{"compound": "4H-SiC", "space_group": "P63mc", "system": "Mg_Si, 4H structure, k site of the Si sublattice, defect charge -2, 1e20 defects per cm³, phonon-carrier scattering excluded, isotropic average", "method": "PBEsol (partly with r2SCAN force constants) + T-matrix and Boltzmann transport", "remark": "the same calculation in r2SCAN missed its lab check on dopants that give free carriers; the defect's scattering is probably a little low", "lattice thermal conductivity reduction at 300 K [%]": 32, "increase in inverse thermal conductivity at 300 K [m K/kW]": 1.1}
{"compound": "ZnInGaO4", "space_group": "R3m", "system": "Ta on Zn's site, ordered model, charge +3, no free-carrier scattering, 1e20 defects/cm³, averaged over directions", "method": "HSE06 (partly with r2SCAN force constants) + T-matrix and Boltzmann transport", "remark": "the same calculation in r2SCAN missed its lab check on dopants that give free carriers; the defect's scattering is probably a little low; the real, disordered material conducts heat much less well; probably a little high, from the phonon mesh", "lattice thermal conductivity reduction at 300 K [%]": 34, "increase in inverse thermal conductivity at 300 K [m K/kW]": 21}
{"compound": "Si", "system": "S_Si, q = +1, S = 1/2, n_def = 1 × 10²⁰ cm⁻³, no scattering by free electrons or holes", "method": "HSE06 (partly with r2SCAN force constants) + T-matrix and Boltzmann transport", "remark": "the same calculation in r2SCAN missed its lab check on dopants that give free carriers; leaves out scattering by the defect's spin or reorientation; from a small supercell, whose images affect the defect strongly", "lattice thermal conductivity reduction at 300 K [%]": 63, "increase in inverse thermal conductivity at 300 K [m K/kW]": 9.7}
{"compound": "InP", "system": "H_i, q = -1, defect density 1×10²⁰ cm⁻³, without phonon-carrier scattering", "method": "HSE06 (partly with r2SCAN force constants) + T-matrix and Boltzmann transport", "remark": "the same calculation in r2SCAN missed its lab check on dopants that give free carriers; the defect's scattering is probably a little low; rough, as an atom is too loosely held to be harmonic; rough, as it relaxed to another structure than r2SCAN's; that move may be an artifact of one k-point", "lattice thermal conductivity reduction at 300 K [%]": 71, "increase in inverse thermal conductivity at 300 K [m K/kW]": 34}
{"compound": "beta-Si3N4", "space_group": "P63/m", "system": "Ga_Si, charge state -1, free-carrier scattering neglected, defect concentration 1 × 10²⁰ cm⁻³, directionally averaged", "method": "r2SCAN + T-matrix and Boltzmann transport", "remark": "this method missed its lab check on dopants that give free carriers; the defect's scattering is probably a little low; this method makes the pure crystal's conductivity far too high; a defect's relative effect may be much too large", "lattice thermal conductivity reduction at 300 K [%]": 54}
{"compound": "zinc-blende GeSi", "system": "Fe_i, ordered configuration, charge state 0, spin S = 2/2, n_def = 1 × 10²⁰ cm⁻³", "method": "HSE06 (partly with r2SCAN force constants) + T-matrix and Boltzmann transport", "remark": "the same calculation in r2SCAN missed its lab check; leaves out scattering by the defect's spin or reorientation; from a small supercell, whose images affect the defect strongly; the real, disordered material conducts heat much less well", "lattice thermal conductivity reduction at 300 K [%]": 44, "increase in inverse thermal conductivity at 300 K [m K/kW]": 5.9}
{"compound": "MgO", "space_group": "Fm-3m", "system": "interstitial Li, charge +1, no free-carrier scattering, 1e20 defects/cm³", "method": "PBEsol (partly with r2SCAN force constants) + T-matrix and Boltzmann transport", "remark": "the same calculation in r2SCAN missed its lab check on dopants that give free carriers; the defect's scattering is probably a little low", "lattice thermal conductivity reduction at 300 K [%]": 23, "increase in inverse thermal conductivity at 300 K [m K/kW]": 5.4}
{"compound": "GaAs", "system": "O_As, q = +1, defect density 1×10²⁰ cm⁻³, without phonon-carrier scattering", "method": "PBEsol (partly with r2SCAN force constants) + T-matrix and Boltzmann transport", "remark": "the same calculation in r2SCAN missed its lab check on dopants that give free carriers; the defect's scattering is probably a little low", "lattice thermal conductivity reduction at 300 K [%]": 52, "increase in inverse thermal conductivity at 300 K [m K/kW]": 30}
{"compound": "zinc-blende GaSb", "space_group": "F-43m", "system": "B on Ga's site, neutral, 1e20 defects/cm³", "method": "HSE06 (partly with r2SCAN force constants) + T-matrix and Boltzmann transport", "remark": "the same calculation in r2SCAN missed its lab check", "lattice thermal conductivity reduction at 300 K [%]": 29, "increase in inverse thermal conductivity at 300 K [m K/kW]": 10}
{"compound": "AlN", "system": "Si_i, charge state +4, free-carrier scattering neglected, defect concentration 1 × 10²⁰ cm⁻³, directionally averaged", "method": "r2SCAN + T-matrix and Boltzmann transport", "remark": "this method missed its lab check on dopants that give free carriers; the defect's scattering is probably a little low; rough, as an atom is too loosely held to be harmonic", "lattice thermal conductivity reduction at 300 K [%]": 69, "increase in inverse thermal conductivity at 300 K [m K/kW]": 6.4}
{"compound": "c-BN", "system": "P_i, q = +3, defect density 1×10²⁰ cm⁻³, without phonon-carrier scattering", "method": "r2SCAN + T-matrix and Boltzmann transport", "remark": "this method missed its lab check on dopants that give free carriers; the defect's scattering is probably a little low", "lattice thermal conductivity reduction at 300 K [%]": 65, "increase in inverse thermal conductivity at 300 K [m K/kW]": 2.2}
{"compound": "rutile SnO2", "space_group": "P42/mnm", "system": "Hf on Sn's site, neutral, 1e20 defects/cm³, averaged over directions", "method": "PBEsol (partly with r2SCAN force constants) + T-matrix and Boltzmann transport", "remark": "the same calculation in r2SCAN missed its lab check", "lattice thermal conductivity reduction at 300 K [%]": 17, "increase in inverse thermal conductivity at 300 K [m K/kW]": 5.5}
{"compound": "GaN", "system": "In_Ga, uncharged defects at 1E20/cm3, mean over crystal directions", "method": "PBEsol (partly with r2SCAN force constants) + T-matrix and Boltzmann transport", "remark": "the same calculation in r2SCAN missed its lab check", "lattice thermal conductivity reduction at 300 K [%]": 37, "increase in inverse thermal conductivity at 300 K [m K/kW]": 2.6}
{"compound": "alpha-Al2O3", "space_group": "R-3c", "system": "Se on O's site, neutral, 1e20 defects/cm³, averaged over directions", "method": "r2SCAN + T-matrix and Boltzmann transport", "remark": "this method missed its lab check", "lattice thermal conductivity reduction at 300 K [%]": 29, "increase in inverse thermal conductivity at 300 K [m K/kW]": 10}
{"compound": "cubic BAs", "space_group": "F-43m", "system": "Cr on B's site, charge +1, 2 unpaired electrons, no free-carrier scattering, 1e20 defects/cm³", "method": "r2SCAN + T-matrix and Boltzmann transport", "remark": "this method missed its lab check on dopants that give free carriers; leaves out scattering by the defect's spin or reorientation", "lattice thermal conductivity reduction at 300 K [%]": 91, "increase in inverse thermal conductivity at 300 K [m K/kW]": 7.2}
{"compound": "GaP", "system": "O_P, q = -1, defect density 1×10²⁰ cm⁻³, without phonon-carrier scattering", "method": "r2SCAN + T-matrix and Boltzmann transport", "remark": "this method missed its lab check on dopants that give free carriers; the defect's scattering is probably a little low", "lattice thermal conductivity reduction at 300 K [%]": 62, "increase in inverse thermal conductivity at 300 K [m K/kW]": 15}
{"compound": "diamond (C)", "system": "Ni_i, neutral defects at 1e20 cm⁻³", "method": "r2SCAN + T-matrix and Boltzmann transport", "remark": "this method missed its lab check", "lattice thermal conductivity reduction at 300 K [%]": 86, "increase in inverse thermal conductivity at 300 K [m K/kW]": 2.5}
{"compound": "bixbyite In2O3", "space_group": "Ia-3", "system": "Zr_In, In(C2) site, q = +1, without phonon-carrier scattering, n_def = 1e20 cm⁻³", "method": "r2SCAN + T-matrix and Boltzmann transport", "remark": "this method missed its lab check on dopants that give free carriers; the defect's scattering is probably a little low", "lattice thermal conductivity reduction at 300 K [%]": 2.4, "increase in inverse thermal conductivity at 300 K [m K/kW]": 1.8}
{"compound": "c-BP", "system": "Mg_i, q = +2, defect density 1×10²⁰ cm⁻³, without phonon-carrier scattering", "method": "PBEsol (partly with r2SCAN force constants) + T-matrix and Boltzmann transport", "remark": "the same calculation in r2SCAN missed its lab check on dopants that give free carriers; from a small supercell, whose images affect the defect strongly", "lattice thermal conductivity reduction at 300 K [%]": 51, "increase in inverse thermal conductivity at 300 K [m K/kW]": 2.1}
{"compound": "monoclinic ZrO2", "space_group": "P21/c", "system": "F on O's site, threefold O site, charge +1, no free-carrier scattering, 1e20 defects/cm³, averaged over directions", "method": "PBEsol (partly with r2SCAN force constants) + T-matrix and Boltzmann transport", "remark": "the same calculation in r2SCAN missed its lab check on dopants that give free carriers; the defect's scattering is probably a little low; the host's anharmonic force constants fit less well than usual", "lattice thermal conductivity reduction at 300 K [%]": 3.2, "increase in inverse thermal conductivity at 300 K [m K/kW]": 3.0}
{"compound": "wurtzite BeO", "space_group": "P63mc", "system": "Zn on Be's site, neutral, 1e20 defects/cm³, averaged over directions", "method": "PBEsol (partly with r2SCAN force constants) + T-matrix and Boltzmann transport", "remark": "the same calculation in r2SCAN missed its lab check", "lattice thermal conductivity reduction at 300 K [%]": 52, "increase in inverse thermal conductivity at 300 K [m K/kW]": 2.9}
{"compound": "zinc-blende AlAs", "space_group": "F-43m", "system": "H on As's site, neutral, H relaxed off the site, like an interstitial beside a vacancy, 1e20 defects/cm³", "method": "r2SCAN + T-matrix and Boltzmann transport", "remark": "this method missed its lab check", "lattice thermal conductivity reduction at 300 K [%]": 73, "increase in inverse thermal conductivity at 300 K [m K/kW]": 27}
{"compound": "α-Ga2O3", "space_group": "R-3c", "system": "H_i, charge state +1, free-carrier scattering neglected, defect concentration 1 × 10²⁰ cm⁻³, directionally averaged", "method": "PBEsol (partly with r2SCAN force constants) + T-matrix and Boltzmann transport", "remark": "the same calculation in r2SCAN missed its lab check on dopants that give free carriers; the defect's scattering is probably a little low", "lattice thermal conductivity reduction at 300 K [%]": 5.8, "increase in inverse thermal conductivity at 300 K [m K/kW]": 4.0}
{"compound": "AlSb", "system": "Zn_Al, q = -1, defect density 1×10²⁰ cm⁻³, without phonon-carrier scattering", "method": "r2SCAN + T-matrix and Boltzmann transport", "remark": "this method missed its lab check on dopants that give free carriers; the defect's scattering is probably a little low", "lattice thermal conductivity reduction at 300 K [%]": 37, "increase in inverse thermal conductivity at 300 K [m K/kW]": 9.2}